Calculated properties

With HSE06-D3(BJ)//r2SCAN+rVV10, we obtain for the reaction O-H* + SnBr4 → O-SnBr3* + HBr (first ligand exchange) on monoclinic HfO$_2$(-111) hydroxylated to 2.3 terminal OH/nm² and 2.3 bridging OH/nm² (1.31 nm² cell) (remark: r2SCAN+rVV10 missed its lab check on barriers; a lower path may exist) an E$_a$, measured from an intermediate of 1.20 eV, a transition state energy E$_{TS}$ referenced to the non-interacting reactants of -0.95 eV, an E$_b$,rev from an intermediate state of 1.35 eV and a largest energy rise from any state to any later state along the reaction coordinate, including product desorption of 1.62 eV. Calculations on the etch step (*Ge)SiHCl2 + HCl(g) → *GeH + SiHCl3(g) (HCl breaking the last Si-Ge back bond) on (111)-oriented germanium in which every top surface atom carries one H atom (1.25 nm² cell) with RPBE//r2SCAN+rVV10 (remark: r2SCAN+rVV10 missed its lab check on barriers) yield an energy barrier from the adsorbed reactants to the transition state of 1.63 eV, a transition state energy E$_{TS}$ referenced to the free reactants of 1.69 eV, an energy barrier for the back reaction from the adsorbed product complex of 2.29 eV and an overall activation barrier including desorption (largest uphill energy difference from any state to a later one) of 1.69 eV. Calculations on the etch step CHF3(g) → CF2 (on 1 C and 1 Si) + F (on 1 Si) + H (on 1 C) (CHF3 breaking its C-F bond) on bare 4H-SiC(11-20) (1.07 nm² cell) with ωB97M-V//r2SCAN+rVV10 (remark: not checked against measurements; other bonds change too) yield an intrinsic activation energy (relative to the adsorbed reactant) of 0.35 eV, an apparent activation barrier relative to the separated reactants of -0.15 eV, a reverse barrier of 3.03 eV and a largest cumulative energy rise between any state and a later one on the reaction pathway of 0.35 eV. With rev-vdW-DF2//r2SCAN+rVV10, we obtain for the etch step (*O)SiF2(CH3) + HF(g) + NH3(g) → *OH + NH3(g) + SiF3(CH3)(g) (HF breaking the last Si-O back bond, with NH3 as the proton's relay) on α-cristobalite SiO2(101) with 4.9 single silanols per nm² (1.63 nm² cell) (remark: r2SCAN+rVV10 missed its lab check on barriers; a barrierless path may exist; a higher saddle may lie on the way; a proton is already shared or passed in the adsorbed state; the saddle covers only a later part of the step) an energy barrier from the adsorbed reactants to the transition state of 0.74 eV and an overall activation barrier including desorption (largest uphill energy difference from any state to a later one) of 1.73 eV. Calculations on the reaction Si-O + CH3OH → Si-OCH3 + H-O of one molecule with one Si-O bond in amorphous La2Si2O7 (at one 1.62 Å bond picked for a low transition state, with the attacked Si bonded to 4 O, and the leaving O to 1 Si and 2 La at angles of 85° and 125° to the bond) with rev-vdW-DF2 on r2SCAN+rVV10 geometries (remark: barely checked against measurements; a learned potential made the glass; other bonds change too; probably about 0.2 eV too low, to judge by coupled cluster on molecules; the search is unsure in glasses with a metal; includes the molecule's move from another atom, where it may react more easily) yield an energy barrier relative to the most stable pre-reaction complex at the bond of 0.96 eV. Calculations on the reaction O-H* + SiMe3(NHSiMe3) → O-SiMe3* + SiMe3(NH2) (first ligand exchange) on amorphous InGaZnO4 with 6.9 OH per nm² (1.16 nm² cell) with RPBE//r2SCAN+rVV10 (remark: r2SCAN+rVV10 missed its lab check on barriers; one patch of a glass that a learned potential made) yield an E$_a$ (from the adsorbed state) of 1.06 eV, a transition state energy E$_{TS}$ referenced to the non-interacting reactants of 1.36 eV, a back-reaction barrier from the surface-bound products of 1.12 eV and a largest energy rise from any state to any later state along the reaction coordinate, including product desorption of 1.36 eV. With ωB97M-V//r2SCAN+rVV10, we obtain for the ligand transfer F* + TiCl4 → Cl* + TiFCl3, which hands Cl to a top Sn atom (originally bonded to 6 F; already with 1 Cl in place of as many F) on (001)-oriented SnF$_4$ surface (1.65 nm² cell) (remark: r2SCAN+rVV10 missed its lab check on barriers; a lower path may exist; the saddle may be that of another motion) an intrinsic activation energy (relative to the adsorbed reactant) of 0.71 eV, an apparent activation barrier relative to the separated reactants of 0.29 eV and an energy barrier of the back reaction from the adsorbed products of 0.08 eV. Calculations on the etch step PF3(g) → F (on 2 Mo) + PF2 (near the surface, with no covalent bond to it) (PF3 breaking its P-F bond) on 1L MoS$_2$ with a top-layer S vacancy concentration of 1/16 (1.40 nm² cell) with r2SCAN+rVV10 (remark: not checked against measurements) yield an energy barrier from the adsorbed reactants to the transition state of 1.46 eV, a transition state energy E$_{TS}$ referenced to the free reactants of 1.21 eV, a reverse barrier of 0.30 eV and an overall forward barrier (maximum energy rise between any two states in reaction order) of 1.46 eV. Calculations on the etch step (*N)2(*NH)SiCl + H2O(g) → (*N)2(*NH)Si(OH) + HCl(g) (H2O replacing Cl) on β-Si3N4(0001) with 6.0 NH2 and 6.0 NH per nm² (1.50 nm² cell) with HSE06-D3(BJ)//r2SCAN+rVV10 with a CCSD(T) cluster correction (remark: r2SCAN+rVV10 missed its lab check on barriers; the saddle may be that of another motion) yield an energy barrier from the adsorbed reactants to the transition state of 1.92 eV, a transition state energy E$_{TS}$ referenced to the free reactants of 1.54 eV and an energy barrier for the back reaction from the adsorbed product complex of 1.63 eV. Calculations on the reaction Cl(g) + H* → HCl(g) (abstraction by a radical) at a surface Si atom on H-covered Si(111) (1.15 nm² cell) with rev-vdW-DF2//r2SCAN+rVV10 (remark: r2SCAN+rVV10 missed its lab check on barriers; a lower path may exist; a state is metallic, and so sensitive to the k-mesh; other bonds change too; the surface has already gained unpaired spins) yield an E$_a$ (from the adsorbed state) of 0.61 eV. Calculations on the reaction Si-O + HBr → Si-Br + H-O of one molecule with one Si-O bond in Si$_4$O$_5$N$_2$ in the amorphous state (at the bond with the lowest transition state found) with PBE0-D3(BJ) on r2SCAN+rVV10 geometries (remark: barely checked against measurements; a learned potential made the glass; probably about 0.2 eV too low, to judge by coupled cluster on molecules) yield an energy barrier relative to the most stable pre-reaction complex at the bond of 0.36 eV. Calculations on the etch step (*Si)(*SiH)2Si• + PF5(g) → (*Si)(*SiH)2SiF + PF4(g) (the dangling bond taking F from PF5) on Si(110), with one H on each top Si atom (1.25 nm² cell) with HSE06-D3(BJ)//r2SCAN+rVV10 with a ωB97M-V cluster correction (remark: r2SCAN+rVV10 missed its lab check on barriers; semilocal DFT tends to lower or remove radicals' barriers) yield an energy barrier from the adsorbed reactants to the transition state of 0.56 eV, a transition state energy E$_{TS}$ referenced to the free reactants of 0.47 eV, an energy barrier for the back reaction from the adsorbed product complex of 0.95 eV and an overall activation barrier including desorption (largest uphill energy difference from any state to a later one) of 0.56 eV.